Simulation summary

DD-RSH-CAM gives a substitutional Er impurity at the Hf site in HfO$_{2}$ (Pca2$_{1}$, orthorhombic) (remark: this method missed its lab check; 4f levels left out) a transition level above valence band (+1/-1) of 1.46 eV and a transition level below conduction band (+1/-1) of 5.64 eV.

r²SCAN predicts that interstitial H next to a C antisite on the Si site in 4H-SiC (lowest-energy configuration for each charge state) (remark: its two charges lie on unlike sites or axes; not checked against measurements) has a transition level above valence band (+1/0) of 1.07 eV, a pressure coefficient of the transition level's height above the valence band (+1/0) of 5 meV/GPa and a pressure coefficient of the transition level's depth below the conduction band (+1/0) of -2 meV/GPa.